formula & theory & remark & result \\
\hline
a-Ge47Si23Se30 & r²SCAN & a learned potential made the glass & low-frequency dielectric constant 14.6 \\
amorphous 60.2SiO2-15.7La2O3-19.3ZrO2-4.8B2O3 (mol%) & r²SCAN & a learned potential made the glass & low-frequency dielectric constant 11.7 \\
a-Si24C27N11H38 (density 2.478 g/cm³) & r2SCAN with HSE06's shift & a learned potential made the glass; this method failed a lab check: refractive index & n at 633 nm 2.244 \\
a-Ge50S31Te19 & r2SCAN+rVV10 & a learned potential made the glass & volumetric mass density 4.496 g cm⁻³; Young's modulus E 32.0 GPa; mean coordination number ⟨r⟩ 2.99; average bond length 2.503 angstrom; formation energy per atom -0.0724 eV per atom \\